We ran HSE06 on Tl₂PbO₂ in R3̄m and found that its theoretical min. direct gap is 0.62 eV.